{"compound": "Pd4Ni2Pt3", "space_group": "#42", "method": "vdW-DF-cx", "remark": "doubtful: it includes the strain energy of another functional's geometry", "formation energy referenced to the I4/mmm phases of Pd4Ni5 and Pd4Pt5 [meV per atom]": -15.30}
{"compound": "Pd4NiPt4", "space_group": "I4/mmm", "method": "DFT (LDA)", "remark": "doubtful: it includes the strain energy of another functional's geometry", "formation energy referenced to the I4/mmm phases of Pd4Ni5 and Pd4Pt5 [meV per atom]": -5.360}